Calculated properties

Calculations on CaMn2As2 in I4/mmm with r2SCAN meta-GGA yield a paramagnetic Curie temperature θp of -2840 K. With r2SCAN meta-GGA, we obtain for Ag2FeGeS4 in I-4 a paramagnetic Curie temperature θp of -47 K. Calculations on Gd3TaO7 in P-1 with r2SCAN meta-GGA yield a paramagnetic Curie temperature θp of -19 K. With r2SCAN+U, we obtain for AgW(PO4)2 in C2/m a paramagnetic Curie temperature θp of 1.7 K. Calculations on elpasolite Rb2NaFeF6 with r2SCAN+U yield a paramagnetic Curie temperature θp of -4.2 K. With r2SCAN+U, we obtain for NaAcCoO4 in P2_1/m a paramagnetic Curie temperature θp of -6.4 K. With r2SCAN meta-GGA, we obtain for Cu2NiSe4 in P-1 a paramagnetic Curie temperature θp of 88 K. With r2SCAN+U, we obtain for Zn2MnF6 in R3 a paramagnetic Curie temperature θp of -1.5 K.